Simulation summary

Crystal & Symmetry & Functional & Result \\
\hline
Ti1 Y1 Zr1 & Pmmn, no. 59 & DFT-r2SCAN & 4d-projected local density of states at the Fermi level per eV per yttrium atom 0.23; 4d-projected local density of states at the Fermi level per eV per zirconium atom 0.35; 3d-projected local density of states at the Fermi level per eV per titanium atom 0.31 \\
B1 Hf1 Rh1 Ru2 & P4/mmm, no. 123 & DFT-r2SCAN & 5d-projected local density of states at the Fermi level per eV per hafnium atom 0.040; 4d-projected local density of states at the Fermi level per eV per ruthenium atom 0.60; 4d-projected local density of states at the Fermi level per eV per rhodium atom 0.30; 2p-projected local density of states at the Fermi level per eV per boron atom 0.013 \\
Sb1 Ti5 & P$\bar{6}$2m, no. 189 & DFT-r2SCAN & 3d-projected local density of states at the Fermi level per eV per titanium atom 1.06; 5s-projected local density of states at the Fermi level per eV per antimony atom 0.018; 5p-projected local density of states at the Fermi level per eV per antimony atom 0.18 \\
Ir1 Nb6 W1 & Amm2, no. 38 & DFT-r2SCAN & 4d-projected local density of states at the Fermi level per eV per niobium atom 0.46; 5d-projected local density of states at the Fermi level per eV per tungsten atom 0.38; 5d-projected local density of states at the Fermi level per eV per iridium atom 0.26 \\
Mo4 Nb1 & C2/m, no. 12 & DFT-r2SCAN & 4d-projected local density of states at the Fermi level per eV per niobium atom 0.38; 4d-projected local density of states at the Fermi level per eV per molybdenum atom 0.42 \\
Al1 Fe3 Sc2 & R$\bar{3}$m, no. 166 & DFT-r2SCAN & 3d-projected local density of states at the Fermi level per eV per scandium atom 0.50; 3d-projected local density of states at the Fermi level per eV per iron atom 0.56; 3p-projected local density of states at the Fermi level per eV per aluminum atom 0.25 \\
Co3 Mn1 Si4 U2 & P$\bar{4}$m2, no. 115 & DFT-r2SCAN & 6d-projected local density of states at the Fermi level per eV per uranium atom 0.29; 5f-projected local density of states at the Fermi level per eV per uranium atom 1.47; 3d-projected local density of states at the Fermi level per eV per manganese atom 0.29; 3d-projected local density of states at the Fermi level per eV per cobalt atom 0.48; 3p-projected local density of states at the Fermi level per eV per silicon atom 0.14 \\
Bi1 Sb1 Zr2 & P6$_{3}$/mmc, no. 194 & r2SCAN+rVV10 & 4d-projected local density of states at the Fermi level per eV per zirconium atom 0.66; 6s-projected local density of states at the Fermi level per eV per bismuth atom 0.004; 6p-projected local density of states at the Fermi level per eV per bismuth atom 0.044; 5s-projected local density of states at the Fermi level per eV per antimony atom 0.001; 5p-projected local density of states at the Fermi level per eV per antimony atom 0.030 \\
Mg3Au4Al & P4/mmm & DFT-r2SCAN & 5d-projected local density of states at the Fermi level per eV per gold atom 0.056; 3p-projected local density of states at the Fermi level per eV per aluminum atom 0.40 \\
Cu1 Ge6 Yb2 & C2/m, no. 12 & DFT-r2SCAN & 5d-projected local density of states at the Fermi level per eV per ytterbium atom 0.38; 4f-projected local density of states at the Fermi level per eV per ytterbium atom 1.21; 3d-projected local density of states at the Fermi level per eV per copper atom 0.12; 4s-projected local density of states at the Fermi level per eV per germanium atom 0.025; 4p-projected local density of states at the Fermi level per eV per germanium atom 0.23 \\
Sr5CaZn4 & P4/mmm & DFT-r2SCAN & 4d-projected local density of states at the Fermi level per eV per strontium atom 0.85; 3d-projected local density of states at the Fermi level per eV per calcium atom 0.73; 3d-projected local density of states at the Fermi level per eV per zinc atom 0.005 \\
Ge1 Te1 Zr1 & P4/nmm, no. 129 & DFT-r2SCAN & 4d-projected local density of states at the Fermi level per eV per zirconium atom 0.39; 4s-projected local density of states at the Fermi level per eV per germanium atom 0.021; 4p-projected local density of states at the Fermi level per eV per germanium atom 0.13; 5s-projected local density of states at the Fermi level per eV per tellurium atom 0.006; 5p-projected local density of states at the Fermi level per eV per tellurium atom 0.088 \\
Al4 Au3 Pu2 Si2 & Cmmm, no. 65 & DFT-r2SCAN & 6d-projected local density of states at the Fermi level per eV per plutonium atom 0.46; 5f-projected local density of states at the Fermi level per eV per plutonium atom 2.36; 5d-projected local density of states at the Fermi level per eV per gold atom 0.065; 3p-projected local density of states at the Fermi level per eV per aluminum atom 0.28; 3p-projected local density of states at the Fermi level per eV per silicon atom 0.17 \\
Mo3 Nb2 W3 & Immm, no. 71 & DFT-r2SCAN & 4d-projected local density of states at the Fermi level per eV per niobium atom 0.31; 5d-projected local density of states at the Fermi level per eV per tungsten atom 0.34; 4d-projected local density of states at the Fermi level per eV per molybdenum atom 0.35 \\
S1 Sc1 Ti1 & P4/nmm, no. 129 & DFT-r2SCAN & 3d-projected local density of states at the Fermi level per eV per scandium atom 0.23; 3d-projected local density of states at the Fermi level per eV per titanium atom 0.36; 3p-projected local density of states at the Fermi level per eV per sulfur atom 0.024 \\
La2Pd2Ag3 & C2/m & DFT-r2SCAN & 5d-projected local density of states at the Fermi level per eV per lanthanum atom 0.66; 4f-projected local density of states at the Fermi level per eV per lanthanum atom 0.073; 4d-projected local density of states at the Fermi level per eV per palladium atom 0.12; 4d-projected local density of states at the Fermi level per eV per silver atom 0.032 \\
Zr3TiN4 & Pm-3m & DFT-r2SCAN & 4d-projected local density of states at the Fermi level per eV per zirconium atom 0.43; 3d-projected local density of states at the Fermi level per eV per titanium atom 1.14; 2p-projected local density of states at the Fermi level per eV per nitrogen atom 0.11 \\
Hf4MnRu3 & Pmmm & DFT-r2SCAN & 5d-projected local density of states at the Fermi level per eV per hafnium atom 0.17; 3d-projected local density of states at the Fermi level per eV per manganese atom 0.76; 4d-projected local density of states at the Fermi level per eV per ruthenium atom 0.15 \\
Mg3 Pd2 Zn7 & R$\bar{3}$m, no. 166 & DFT-r2SCAN & 4d-projected local density of states at the Fermi level per eV per palladium atom 0.21; 3d-projected local density of states at the Fermi level per eV per zinc atom 0.007 \\
Au3 Pd2 Sr1 & P6/mmm, no. 191 & DFT-r2SCAN & 4d-projected local density of states at the Fermi level per eV per strontium atom 0.17; 4d-projected local density of states at the Fermi level per eV per palladium atom 0.17; 5d-projected local density of states at the Fermi level per eV per gold atom 0.076 \\
Ag2 Au1 Pt1 & C2/m, no. 12 & DFT-r2SCAN & 5d-projected local density of states at the Fermi level per eV per platinum atom 0.46; 4d-projected local density of states at the Fermi level per eV per silver atom 0.043; 5d-projected local density of states at the Fermi level per eV per gold atom 0.16 \\
Ir6 Ni2 Ru3 & P$\bar{1}$, no. 2 & DFT-r2SCAN & 3d-projected local density of states at the Fermi level per eV per nickel atom 1.16; 4d-projected local density of states at the Fermi level per eV per ruthenium atom 1.06; 5d-projected local density of states at the Fermi level per eV per iridium atom 0.88 \\
Au3 La3 Pt2 & Cmcm, no. 63 & DFT-r2SCAN & 5d-projected local density of states at the Fermi level per eV per lanthanum atom 0.71; 4f-projected local density of states at the Fermi level per eV per lanthanum atom 0.074; 5d-projected local density of states at the Fermi level per eV per platinum atom 0.13; 5d-projected local density of states at the Fermi level per eV per gold atom 0.050 \\
Pt1 Ru1 Ti2 & Cmcm, no. 63 & DFT-r2SCAN & 3d-projected local density of states at the Fermi level per eV per titanium atom 0.88; 4d-projected local density of states at the Fermi level per eV per ruthenium atom 0.32; 5d-projected local density of states at the Fermi level per eV per platinum atom 0.24 \\